formula & space group & functional & remark & mixing energy relative to Fe$_{13}$Ge$_{3}$ and Fe$_{13}$Sn$_{3}$ in the Pm-3m structure [meV per atom] \\
\hline
Fe$_{13}$SnGe$_{2}$ & P4/mmm & SCAN+rVV10 & doubtful: it includes the strain energy of another functional's geometry & 9.068 \\